OFR2 predicts that a neutral vacant Sb site (next to 3 Cu) in hexagonal Ba2CuPtSb2 (#187) (24-atom cell, from the pure elements) (remark: doubtful: it includes the strain energy of another functional's geometry) has an E_f of 2.99 eV.